Y₂Ni₃ (110) surface (Cmce), 8.8-Å-thick slab | HSE | calculated band gap 0.0 eV
In4GaP2As3 (P1), N substituting for P (next to 1 Ga and 3 In), 1 in 6 | r²SCAN | calculated gap between filled and empty levels 0.041 eV
hafnium triselenide (P2₁/m), point defect Cr_{Hf}, 1/8 substitution | DD-RSH-CAM | net spin moment of the cell 2 μB | largest spin moment on one atom 3.355 μB
KGeTe3 (P-1) | PET-OMat-S (machine-learned potential) (remark: without LO-TO splitting) | highest zone-center phonon 226 cm⁻¹
CdGa₄Sb₄Se (Cm), point defect As_{Se}, 1/4 substitution | r²SCAN | calculated widest gap near the Fermi level 0.450 eV | calculated gap between filled and empty levels 0.000 eV
Ta8Au (I4/mmm) | PET-OMAD-S (machine-learned potential) | volume 18 Å³ per atom
Os4Sb4TeS3 (P1) | PET-MAD-S 1.6 (machine-learned potential) | shear modulus (Hill average) 94.08 GPa | Young's modulus (Hill average) 230.3 GPa | highest zone-centre vibration of the computed cell 405.8 cm⁻¹ | energy of mixing from OsSbTe and OsSbS in the P21/c structure 47.88 meV/atom | Poisson's ratio (Hill average) 0.224 | longitudinal speed of sound in a polycrystal 5.072 km/s
cadmium(II) oxide (101̄0) surface (P6₃/m), 4.9-Å-thick slab | MACE-MPA-0 (machine-learned potential) | surface energy 0.8 J/m²; vs lab value: CdO (Fm-3m): mean surface energy = 0.5 J/m² (rough surface enthalpy from heat of dissolution of powder, heat of solution calorimetry)
UMnO₄ (Imma) | HSE | calculated gap between filled and empty levels 1.080 eV | largest spin moment on one atom 4.447 μB
Nb2CSSe (P3m1) | LDA | density of states within about 0.2 eV of the Fermi level 0.238 states/eV per atom
V2O5 (Fdd2), neutral H interstitial, 28-atom cell | GGA-PBEsol | net spin moment of the cell 1 μB | largest spin moment on one atom 0.434 μB
Fe₃Pt (R3̄m), point defect Ag_{Pt}, 1/8 substitution | OFR2 | density of states within about 0.4 eV of the Fermi level 0.675 states/eV per atom | spin polarisation near the Fermi level -51.98 % | net spin moment of the cell 70.05 μB | largest spin moment on one atom 2.820 μB
Hg₇Se₂Te₅ (Cm), point defect Bi_{Te} (site 2 of 5), 6.67% Bi doping | r²SCAN | lattice constant a 15.19 Å | lattice constant b 4.556 Å | lattice constant c 13.74 Å | mean distance from the doped site to its 4 nearest neighbours 2.819 Å | change in volume per atom 0.222 %
Mg₃Y₃CuSi₂ (P6̄2m), point defect La_{Y}, 1/9 substitution | GGA-PBEsol | substitution energy 0.4 eV
ScNiAl₂ (001) surface (Cmcm), 13.3-Å-thick slab | r2SCAN+rVV10 | density of states within about 0.2 eV of the Fermi level 0.470 states/eV per atom
SrLa₂SnO₆ (001) surface (P2₁/c), 12.0-Å-thick slab | MACE-MPA-0 (machine-learned potential) | surface energy 0.8 J/m²
TiNb₃C₂N₂ (100) surface (I4/mmm), 10.9-Å-thick slab | GGA-PBEsol | surface energy 1.6 J/m²
AmOCl (P4/nmm), (100) surface, 9.9 Å film | GGA-PBEsol | largest spin moment on one atom 5.370 μB
HgZnSeTe (P3m1) | r²SCAN | formation energy -0.4 eV per atom
Ni₄Au₃ (100) surface (I4/mmm), 4.1-Å-thick slab | GGA-PBEsol | surface energy 1.8 J/m²
PrAl₂Si₂ (101̄1) surface (P3̄m1), 12.7-Å-thick slab | GGA-PBEsol | surface energy 0.9 J/m²
La₄Fe₃CoSn₄N₄ (I4̄2m) | GGA-PBEsol | volume 18 Å³ per atom
CaPS₃ (C2/m), freestanding sheet, N = 2 layers | HSE06+D3(BJ) | calculated band gap 3.7 eV
potassium cyanide (010) surface (Cc), 10.9-Å-thick slab | GGA-PBEsol | ionization energy 6.0 eV
TaNi₂P₂ (101̄1) surface (P3̄m1), 13.8-Å-thick slab | optB86b-vdW (remark: doubtful: it includes the strain energy of another functional's geometry) | surface energy 1.3 J/m²
Li₂PbGeS₃Se (Cm) | SevenNet-0 (machine-learned potential) | lowest optical phonon at the zone centre (negative if imaginary) 35.79 cm⁻¹
Fe2Co7Si3 (Immm) | GGA-PBEsol | mean distance from Co to its 8 nearest neighbours 2.400 Å
Mg₈Pt₂Ni (C2/m) | r²SCAN | volume 18 Å³ per atom
La₄CSe₃ (P2/c), point defect Va_{Se}× (site 3 of 3), 32-atom supercell | r²SCAN | mean outward shift of the defect site's first shell of neighbours -0.011 Å | largest shift of a host atom 0.065 Å
Y₂ScIn₃Se₆ (C2/m), point defect Cd_{In} (site 2 of 2), 1/12 substitution | r²SCAN (remark: doubtful: the moment doesn't fit the electron count, so bands are partly filled on this k-mesh) | net spin moment of the cell 0.750 μB | largest spin moment on one atom 0.308 μB
Ba2InO3F (P4/nmm), (100) surface, 6.2 Å film | r²SCAN | ionization energy 4.3 eV
Mg₆CrNiO₈ (P4/mmm), point defect Va_{Mg}× (site 2 of 3), relative to the pure elements, supercell of 32 atoms | GGA-PBEsol | formation energy 3.3 eV